Computed values

According to DFT (r2SCAN), N on O's site next to W on Hf's site in HfZrO4 (space group Pc) (an ordered alloy, in its lowest form at each charge) (remark: not checked against measurements) has a relaxation volume ΔV_rel of the 0 charge state of 1.8 Å3.
At the DFT (r2SCAN) level, phosphorus trapped by the silicon vacancy in cubic Ni₃Si (space group Pm3̄m, cubic) (P adjacent to 12 Ni) (remark: rough, from a coarse k-mesh) shows a relaxation volume of -0.4 Å3.
According to DFT (r2SCAN), the B(C)–Mg(Si) complex in 4H-SiC (space group P6₃mc, hexagonal) (lowest-energy structure taken separately for each charge) (remark: the pair may not be bound; not checked against measurements) has a relaxation volume at charge -3, Fermi level at the top of the valence band of 13.2 Å3, a relaxation volume in charge state -3 with the Fermi level at the conduction band minimum of 12.1 Å3, a slope of defect formation energy vs. (001) biaxial tensile strain, charge state -3, Fermi level at VBM of -301 meV/% and a ∂E_form/∂ε for [100] uniaxial loading with free lateral relaxation, tensile strain positive, charge -3, Fermi energy at the VBM of -120 meV/%.
At the hybrid DFT (HSE06) level, the S(N)–V(Ga) complex in GaN (lowest-energy structure taken separately for each charge) (remark: the spin is unsure; not checked against measurements) shows a relaxation volume at charge +1, Fermi level at the top of the valence band of 10.6 Å3, a relaxation volume in charge state +1 with the Fermi level at the conduction band minimum of 16.7 Å3, a slope of defect formation energy vs. (001) biaxial tensile strain, charge state +1, Fermi level at VBM of -289 meV/% and a ∂E_form/∂ε for [100] uniaxial loading with free lateral relaxation, tensile strain positive, charge +1, Fermi energy at the VBM of -98 meV/%.
According to hybrid DFT (HSE06), Ge on Si's site next to interstitial Cu in α-quartz SiO2 (space group P3221) (in its lowest form at each charge) (remark: energies and stresses disagree on it; not checked against measurements) has a relaxation volume at charge +2, Fermi level at the top of the valence band of 1.3 Å3 and a relaxation volume in charge state +2 with the Fermi level at the conduction band minimum of 34.9 Å3.
According to hybrid DFT (HSE06), the Se(As)–Si(As) complex in GaAs (lowest-energy structure taken separately for each charge) has a relaxation volume ΔV_rel of the 0 charge state of 2.3 Å3, a lower bound over defect orientations of the formation energy change per unit tensile biaxial strain in the (001) plane, defect charge 0 of -13 meV/%, a biaxial strain coefficient of the defect formation energy ((001) plane, tensile positive), highest value over all orientations, charge state 0 of -9 meV/%, a strain derivative of the defect formation energy for uniaxial stress along [110] (tensile strain positive), charge state 0, minimum over defect orientations of -7 meV/% and a dE_f/dε for uniaxial stress ∥ [110] (ε > 0 in tension, q = 0, max. over orientations) of -4 meV/%.
At the DD-r²SCAN level, the C(Al)–Ga(Al) complex in corundum (Al₂O₃) (lowest-energy structure taken separately for each charge) (remark: not checked against measurements) shows a relaxation volume at charge +3, Fermi level at the top of the valence band of 8.5 Å3 and a relaxation volume in charge state +3 with the Fermi level at the conduction band minimum of 32.6 Å3.
According to DD-r²SCAN, the C(N)–C(N) complex in sinoite (Si₂N₂O) (lowest-energy structure taken separately for each charge) (remark: not checked against measurements) has a relaxation volume at charge -1, Fermi level at the top of the valence band of 11.8 Å3 and a relaxation volume in charge state -1 with the Fermi level at the conduction band minimum of 1.7 Å3.
According to DD-r²SCAN, Zn on Ga's site next to interstitial H in zinc-blende GaP (space group F-43m) (in its lowest form at each charge) (remark: not checked against measurements) has a relaxation volume ΔV_rel of the 0 charge state of 8.9 Å3, a dE_f/dε for biaxial strain in the (001) plane, tension positive, q = 0 of -58 meV/%, a strain derivative of the defect formation energy for uniaxial stress along [110] (tensile strain positive), charge state 0, minimum over defect orientations of -38 meV/% and a dE_f/dε for uniaxial stress ∥ [110] (ε > 0 in tension, q = 0, max. over orientations) of -19 meV/%.
At the hybrid DFT (HSE06) level, the Taᵢ defect in monoclinic HfO₂ (space group P2₁/c, monoclinic) (lowest-energy structure taken separately for each charge) (remark: not checked against measurements) shows a relaxation volume at charge +1, Fermi level at the top of the valence band of 13.5 Å3, a relaxation volume in charge state +1 with the Fermi level at the conduction band minimum of 13.6 Å3, a slope of defect formation energy vs. (001) biaxial tensile strain, charge state +1, Fermi level at VBM of -189 meV/% and a ∂E_form/∂ε for [100] uniaxial loading with free lateral relaxation, tensile strain positive, charge +1, Fermi energy at the VBM of -49 meV/%.
At the DFT (r2SCAN) level, the Mg(Zr)–Y(Zr) complex in baddeleyite (ZrO₂) (lowest-energy structure taken separately for each charge) (remark: the pair may not be bound; not checked against measurements) shows a relaxation volume at charge -3, Fermi level at the top of the valence band of 10.3 Å3, a relaxation volume in charge state -3 with the Fermi level at the conduction band minimum of 9.9 Å3, a slope of defect formation energy vs. (001) biaxial tensile strain, charge state -3, Fermi level at VBM of -198 meV/% and a ∂E_form/∂ε for [100] uniaxial loading with free lateral relaxation, tensile strain positive, charge -3, Fermi energy at the VBM of -160 meV/%.
According to DD-r²SCAN, the Hf(La)–Y(La) complex in hexagonal La₂O₃ (space group P3̄m1, trigonal) (lowest-energy structure taken separately for each charge) (remark: not checked against measurements) has a relaxation volume at charge +1, Fermi level at the top of the valence band of -10.5 Å3, a relaxation volume in charge state +1 with the Fermi level at the conduction band minimum of -10.0 Å3, a slope of defect formation energy vs. (001) biaxial tensile strain, charge state +1, Fermi level at VBM of 238 meV/%, a dE_f/dε for uniaxial stress ∥ [100] (ε > 0 in tension, q = +1, E_F = E_VBM, min. over orientations) of 42 meV/% and a formation energy change per unit tensile strain under [100] uniaxial stress, highest value over orientations, q = +1, E_F at the valence band maximum of 51 meV/%.
According to DFT (PBEsol), the Re(Nb) defect in Nb (remark: a doubtful electronic state; this method missed its lab check) has a relaxation volume of -3.9 Å3.
At the DFT (r2SCAN) level, the Si(Al)–Te(As) complex in AlAs (lowest-energy structure taken separately for each charge) (remark: not checked against measurements) shows a relaxation volume ΔV_rel of the 0 charge state of 8.3 Å3, a dE_f/dε for biaxial strain in the (001) plane, tension positive, q = 0 of -41 meV/%, a strain derivative of the defect formation energy for uniaxial stress along [110] (tensile strain positive), charge state 0, minimum over defect orientations of -37 meV/% and a dE_f/dε for uniaxial stress ∥ [110] (ε > 0 in tension, q = 0, max. over orientations) of -4 meV/%.
At the DFT (r2SCAN) level, C bound to a monovacancy in hexagonal Zr (space group P6₃/mmc, hexagonal) (C adjacent to 6 Zr) (remark: rough, from a coarse k-mesh) shows a relaxation volume of -0.7 Å3.
According to DD-r²SCAN, the Ca(Al)–Mg(Al) complex in AlN (lowest-energy structure taken separately for each charge) (remark: the spin is unsure; not checked against measurements) has a relaxation volume at charge +1, Fermi level at the top of the valence band of 16.9 Å3, a relaxation volume in charge state +1 with the Fermi level at the conduction band minimum of 23.9 Å3, a slope of defect formation energy vs. (001) biaxial tensile strain, charge state +1, Fermi level at VBM of -331 meV/% and a ∂E_form/∂ε for [100] uniaxial loading with free lateral relaxation, tensile strain positive, charge +1, Fermi energy at the VBM of -118 meV/%.